Computed values

Crystal; Symmetry; System; Functional; Remark; Result
α-cristobalite SiO2(101) with 4.9 single silanols per nm²; -; "band of the Si-O stretch of OH bonded to Si (mixed with the motion of the slab's own bonds; the lower in wavenumber of 2 such; one mode per cell) at the reacting site before the step Hf-O-H* + SiMe3(NMe2) → Hf-O-SiMe3* + HNMe2 (earlier: HfCl4 binds at O-H and loses Cl as HCl, then H2O replaces the grafted group's Cl with OH, releasing HCl (three times)), 1.6 nm² cell"; PBEsol; -; mean length of the stretching bonds 1.640 Å
monoclinic HfO₂; -; Na_Hf, charge -3, C1 symmetry, atom: the defect's Na, with 7 O as neighbours; r2SCAN; -; "on-site force constant (stiffest axis, with all other atoms held) 7.30 eV/Å²; on-site force constant (middle axis, with all other atoms held) 6.73 eV/Å²; on-site force constant (softest axis, with all other atoms held) 5.29 eV/Å²"
2H-AlN; -; Hf_Al–Mg_Al complex, charge +1, spin 1/2, about Cs symmetry, nucleus: N with 3 Al at 1.91 Å and 1 Mg at 2.18 Å, with the most spin; r²SCAN on HSE06 geometries; in a test radical the isotropic part was over 25% off the all-electron value; "isotropic ¹⁴N hyperfine coupling a 30.4 MHz; axial ¹⁴N hyperfine coupling b (A∥ = a + 2b) 26.1 MHz"
otherwise H-saturated Ge(001)(2×1); -; "reaction SiH2Cl2(g) → SiH2Cl* + Cl* (dissociative adsorption; SiH2Cl goes to the P atom and Cl to the Ge atom) at the two atoms of one dimer (bare Ge and bare P), 2.56 nm² surface cell"; RPBE//r²SCAN+rVV10; r2SCAN+rVV10 missed its lab check on barriers; "activation barrier (from the adsorbed state) 0.64 eV; transition-state energy (relative to the separated reactants) 0.90 eV; reverse barrier 0.38 eV; overall barrier (largest rise from any state to a later one) 0.90 eV"
gas-phase reaction Hf(N(CH3)2)3Cp + Si(NH2)4 → Hf(N(CH3)2)3(NH2) + Si(NH2)3(cyclo[CHCHCHCHCH]); -; "second reactant: a molecular model of an amino group; surface modeled: silicon nitride"; r²SCAN-D4//ωB97X-D3(BJ); not checked against measurements; reaction enthalpy at 298 K 127.7 kJ/mol
4H-SiC; P63mc; Be on Si's site next to Sc on Si's site, 4H polytype, charge -2, spin 1/2, on the hexagonal site of Si and the quasi-cubic site of Si, about Cs symmetry, nucleus: C with 3 Si at 1.87 to 1.88 Å, 1 Be at 1.92 Å and 1 Sc at 2.79 Å, 3.2 Å from the atom with the most spin; r²SCAN on HSE06 geometries; in a test radical the isotropic part was over 25% off the all-electron value; "isotropic ¹³C hyperfine coupling a 6.03 MHz; axial ¹³C hyperfine coupling b (A∥ = a + 2b) 2.62 MHz"
a-In–Ga–Zn–O with cation ratio In:Ga:Zn = 3:2:1; -; Ga atom (bonded to 5 O at 1.91 to 1.98 Å), pristine, quenched model 3; r²SCAN with semicore states; "such values missed their lab check; a learned potential made the glass"; quadrupole coupling C_Q of ⁷¹Ga 27.0 MHz
amorphous Ru65Zr35; -; melt-quenched; r²SCAN on PBEsol geometries; a learned potential made the glass; density of states at the Fermi level 0.86 states/(eV atom)
unsaturated bond on a Ge atom bonded to three other Ge atoms, close to the interface of HfO₂ on Ge(001); -; 0.6 Å into the Ge from interface 1, the upper (001) face of Ge against HfO2, total charge 0, reaction: Ge• + HCl → Ge-Cl + H; HISS; "one path at one site in one model; the released atom ends up bonded, not free; an end point may not be fully relaxed; more than one step, with one saddle converged; the path dips below its start; not checked against measurements"; forward barrier 0.64 eV
bixbyite In₂O₃; -; Si_In–Zn_In complex, ground-state configuration in each charge state; HSE06; not checked against measurements; "relaxation volume (charge 0) -11.2 Å³; slope of the formation energy with tensile biaxial strain in the (001) plane (charge 0, minimum over orientations) 45 meV/%; slope of the formation energy with tensile biaxial strain in the (001) plane (charge 0, maximum over orientations) 179 meV/%; slope of the formation energy with tensile strain under uniaxial stress along [110] (charge 0, minimum over orientations) -1 meV/%; slope of the formation energy with tensile strain under uniaxial stress along [110] (charge 0, maximum over orientations) 72 meV/%"
gas-phase dissociative electron attachment e⁻ + HfCp(OMe) → HfCp + OCH3⁻; -; -; CCSD(T)//ωB97X-D3(BJ); "not checked against measurements; spin-contaminated"; thermochemical threshold energy at 0 K 3.70 eV
intermediate of the gas-phase protolysis Ru(dmpd)2 + HI → Ru(dmpd)I + Hdmpd; -; "singlet, whose only reacting bonds are the old Ru-C and the new H-C; Hdmpd: 2,4-dimethyl-1,3-pentadiene, dmpd: 2,4-dimethylpentadienyl"; PW6B95-D3(BJ)//ωB97X-D3(BJ); not checked against measurements; enthalpy at 298 K relative to the separated reactants -7.4 kJ/mol
cubic Sc₂O₃; -; F_O–N_O complex, ground-state configuration in each charge state; DD-r²SCAN; "its two charges lie on unlike sites or axes; not checked against measurements"; "transition level above valence band (+1/0) 2.60 eV; pressure coefficient of the transition level's height above the valence band (+1/0) -1 meV/GPa; pressure coefficient of the transition level's depth below the conduction band (+1/0) 9 meV/GPa"
amorphous Al₂O₃/amorphous In₃GaZn₂O₈ heterostructure; -; "O atom (bonded to 1 Zn at 1.95 Å and 3 In at 2.17 to 2.24 Å; 2.7 Å from the defect's centre; 5.6 Å into the amorphous In3GaZn2O8 from the interface) at an O vacancy with added N (charge -1; 6.8 Å into the amorphous In3GaZn2O8 from the interface) in a stack"; PBEsol ΔSCF on HSE06 geometries; "atoms' shifts narrowly missed their lab check; one small model of the interface; includes a wider rearrangement of the stack"; "core-level O 1s binding-energy shift (relative to the mean line inside the amorphous In3GaZn2O8 without the defect) -0.60 eV; initial-state part of the O 1s shift (relative to the mean line inside the amorphous In3GaZn2O8 without the defect) -0.46 eV; final-state (screening) part of the O 1s shift (relative to the mean line inside the amorphous In3GaZn2O8 without the defect) -0.14 eV"
diamond-cubic Ge; Fd3̄m; Ru_Ge, at the measured lattice, charge -1, spin 1/2, about C3v symmetry, nucleus: Ge with 4 Ge at 2.45 Å, 4.08 Å from the atom with the most spin, mean of 3 alike; PBEsol on HSE06 geometries; sensitive to the k-mesh; net spin on the atom (in its Voronoi cell) 0.025 electrons
interstitial Ir in amorphous AlN; -; ensemble mean over amorphous models, lowest-energy site in each; DD-PBE0 on r²SCAN geometries; "not checked against measurements; a learned potential made the glass"; "transition level above valence band (+1/0) 1.74 eV; transition level above valence band (0/-1) 2.28 eV"
Ta-for-Al substitution at the coincidence-site-lattice interface of RuAl(110) with O-terminated α-quartz SiO₂(0001); -; Γ = 1/1.26 atoms/nm², 10:6 interface supercell, twisted by 0°, SiO₂ lattice strained 1.1% and -1%; r2SCAN; "not checked against measurements; an idealized interface, with no sites tried inside the SiO2; the partner has distorted; may not be fully relaxed; the host has moments that may be an artifact; the interface was relaxed in a higher electronic state; the conductor would break within itself first; the fracture surfaces are metastable; the bare oxygen-rich face may have a lower form"; free-surface segregation energy from a substitutional site in bulk RuAl (negative if bound) (solute on the RuAl fracture surface) 0.56 eV
the gas-phase ligand exchange PtH(CH3)(CO)2 + BH3 → PtH2(CO)2 + BH2CH3; -; -; ωB97X-D3(BJ); -; "activation entropy at 298 K and 1 bar (from separated reactants, singlet path) -154.3 J/(mol K); zero-point contribution to the activation enthalpy (from separated reactants, singlet path) 10.9 kJ/mol"
CHF3 adsorbed on bare rutile SnO2(110); -; coverage 0.78 per nm², intact; r²SCAN+rVV10; -; "deformation energy of the surface 0.05 eV; deformation energy of the adsorbate 0.08 eV; interaction energy of the deformed adsorbate and surface -0.91 eV; nonlocal dispersion term of the adsorption energy -0.24 eV; zero-point energy change on adsorption 0.02 eV; highest harmonic wavenumber of the adsorbate 3126 cm-1"
clean Ru(0001); -; "band of the bend of CH bonded to two C and two Ru (mixed with the bend of CH bonded to two C and Ru; skeletal bend at CH bonded to two C and two Ru; the lower in wavenumber of 2 such; one mode per cell) at the reacting site before the step C5H5* → C5H4* + H* (earlier: Cp is adsorbed alone), cell area 1.0 nm²"; PBEsol; such values missed their lab check in r2SCAN+rVV10; harmonic wavenumber 758 cm-1
BaSnO₃; Pm3̄m; cubic perovskite, uniaxial tension along [100], lateral stresses relaxed; r2SCAN; "this method missed its lab check; in r2SCAN an instability sets in before the peak"; "ideal tensile strength (first peak of the true stress) 20.3 GPa; ratio of the ideal strength to the Young's modulus 0.081"
gaseous RuH2F2; -; name: difluorodihydridoruthenium; binary-encounter-Bethe (BEB) theory on G0W0 levels//ωB97X-D3(BJ); not checked against measurements; "peak total electron-impact ionization cross section 8.51 Å²; electron energy at the peak of the ionization cross section 96 eV"
reaction Rh(EtCp)(cod)* → Rh(cyclo[CH2CH2CHCHCH2CHCHCH])(EtCp)* + H* on Rh(211) precovered with 1.1 (EtCp) per nm²; -; 1.78 nm² cell, cod: 1,5-cyclooctadiene; harmonic transition-state theory on RPBE//rev-vdW-DF2; may be too fast, as any rise to the separated fragments isn't counted; log10 of the reaction probability per collision from the gas (300 °C, if the layer doesn't block it) -24.1
antimony substituted into the Σ9 (221)[11̄0] symmetric tilt grain boundary of fcc copper; -; 1 Sb/(0.39 nm² GB), tension ⊥ GB, T = 0 K, fixed lateral cell, 80-site bicrystal, min. width 5.1 Å, GB–GB distance 12 Å, ε vs. clean bicrystal length, tension > 0; RPBE; -; "normal stress (at 15.75% strain) 8.0 GPa; normal stress (at 16.5% strain) 8.4 GPa; normal stress (at 18% strain) 9.1 GPa"
the reaction AlCpI2* → AlCpI* + I* on Al/Cu-terminated θ-CuAl2(101); -; -; harmonic transition-state theory on r²SCAN+rVV10//rev-vdW-DF2; "the same calculation in rev-vdW-DF2 missed its lab check on barriers; a lower minimum than the products' lies just after the saddle"; log10 of the backward rate constant in s⁻¹ (300 °C, per site at unit coverages) 11.9
ordered Hf₀.₅Zr₀.₅O₂; Pc; Al_Zr–V_O complex, polar orthorhombic phase, Hf and Zr in alternate (001) planes, charge 0, spin 1/2, on the O site with 2 Hf and 2 Zr at a mean 2.19 Å, about C1 symmetry, nucleus: O with 2 Hf at 2.11 to 2.19 Å and 2 Zr at 2.19 to 2.36 Å, 4.11 Å from the atom with the most spin; r²SCAN on HSE06 geometries; the sign means little, as η is near 1; quadrupole coupling eQVzz/h of ¹⁷O 1.28 MHz
zinc-blende SiGe; F-43m; P on Ge's site next to a vacancy of Si, an ordered alloy, charge -1, C3v symmetry; RPBE at r²SCAN's lattice; "the ground state's spin is unsure; another spin is lower in r2SCAN"; mean distance from P to 3 Si neighbours (for the defect's P, 64-site cell, one k-point) 2.310 Å
splitting of the silicon model compound SiH(SiH₃)₂-SiH₃ at the Si-Si bond by the HF₂⁻ anion in water; -; extra explicit waters: 2, etchant: 1 M, mechanism: associative; ωB97M-V/C-PCM//B3LYP-D4; this method missed its lab check; "Gibbs energy barrier at 25 °C (largest rise from the reactants or any minimum reached first) 108.6 kJ/mol; log10 of the Eyring rate per bond in s⁻¹ (25 °C, 1 mol/L of etchant) -6.2"
reaction Ni(Me-amd)2* + H* → Ni(Me-amd)* + HMe-amd* on Al-terminated NiAl(100); -; HMe-amd: N,N'-dimethylacetamidine, Me-amd: N,N'-dimethylacetamidinate; harmonic transition-state theory on RPBE//rev-vdW-DF2; "a lower path, on which other bonds change too, may exist; the barrier may be far too high, as the path may not begin at the reactant's lowest pose"; "log10 of the forward rate constant in s⁻¹ (200 °C, per site at unit coverages) -4.1; log10 of the forward rate constant in s⁻¹ (300 °C, per site at unit coverages) -1.1; log10 of the forward rate constant in s⁻¹ (400 °C, per site at unit coverages) 0.9; log10 of the backward rate constant in s⁻¹ (300 °C, per site at unit coverages) -5.1"
dissociation HCHO* → CH₂* + O* on the Mo(110) surface precovered with 1.1 toluene molecules per nm²; -; surface cell area 1.75 nm²; optB88-vdW//rev-vdW-DF2; "the same calculation in rev-vdW-DF2 missed its lab check on clean surfaces' barriers; the clean surface's cell may differ in width"; energy of the transition state less that on the clean surface, both relative to the gas -0.02 eV
Ti on Al's site near the interface of amorphous Al2O3 on amorphous InGa3Zn2O8; -; 0.0 Å into the amorphous InGa3Zn2O8 from interface 1, at a site bonded to 5 O, Fermi level at the VBM of amorphous InGa3Zn2O8, against hcp Ti and fcc Al; HISS; "one site in one model; a hybrid's energy for a metal is a doubtful reference; not checked against measurements"; "formation energy (charge +1) -3.72 eV; formation energy (charge 0) 0.26 eV"
Nb; Im3̄m; B bound to a monovacancy, B adjacent to 11 Nb; r2SCAN; -; "shortest B-Nb distance 2.50 Å; distance of B from the nearest ideal Nb site (a vacated one) 0.38 Å"